Simulation summary

compound  space group  system  theory  result
Sn4FeAl2O  P-3m1  -  DFT-PBEsol  electronic density of states near the Fermi level (within about 0.2 eV) 0.616 states/eV per atom; spin polarization around the Fermi energy -17.78 %; largest local spin magnetic moment μ_spin 1.931 Bohr magnetons
InSbO2  R-3m  -  DFT-PBEsol  ΔHf -1.2 eV/atom
Li2PbSnS2Se2  P2  biaxially strained by +0.75% in the (001) plane  DFT (LDA)  calculated bandgap energy 1.7 eV
Co2AuAl4  Imm2  -  hybrid DFT (HSE06)  ΔHf -0.1 eV/atom